When a free-standing wire, 1.31 nm across and running along [110], of AlCo [Pm-3m] (48 atoms per unit cell, composition Al24Co24) is calculated with r²SCAN on rescaled PBEsol geometries, the maximum magnetic moment per atomic site is 1.68 μ_B, the lowest site magnetic moment (largest moment taken as positive) is -0.89 μ_B and the summed site magnetic moments Σm_i per 48-atom cell is 10.13 μ_B.

We ran LAK on r²SCAN geometries on an O atom (of a hydroxyl; neighbours Zn at 2.04 Å (which has 6 O), Zn at 2.06 Å (4 O), In at 2.24 Å (6 O); H at 0.975 Å; 0.98 Å from the defect) at interstitial H (charge +1; as a hydroxyl; nearest metals Zn at 2.4 Å, Zn at 2.5 Å, Ga at 2.6 Å, In at 2.8 Å and Zn at 2.8 Å) in amorphous InGaZnO4 cooled from the melt at 270 K/ps (remark: such values missed their lab check; a learned potential made the glass; includes a lasting rearrangement of the glass) and found that its electric quadrupole coupling constant C_Q of the O-17 nucleus is -5.99 MHz and its EFG tensor asymmetry is 0.34.

When c-CH2CH2CH2CHCH/Rh(111) is calculated with detailed balance with unit sticking on r²SCAN+rVV10//rev-vdW-DF2 (remark: the same calculation in rev-vdW-DF2 missed its lab check on binding energies; the slab's lower magnetic state isn't used), the log10 k_des(200 °C) in s⁻¹ is -1.2, the log10 k_des(300 °C) in s⁻¹ is 2.1 and the log10 k_des(400 °C) in s⁻¹ is 4.3.

We ran r²SCAN+rVV10 on the band of the bend of H bonded to Ge and Si (the lower in wavenumber of 2 such; one mode per cell) at the reacting site after the step SiH3* → SiH* + H2(g) (at two bonded surface atoms (Ge-SiH3 and Ge-H)) on H-terminated Ge(110) (apart from the reaction site) (slab model with a cell area of 1.4 nm²) (remark: the product may have lower forms) and found that its harmonic vibrational wavenumber ν̃ is 690 cm⁻¹ and its harmonic wavenumber with deuterium substituted for hydrogen is 499 cm⁻¹.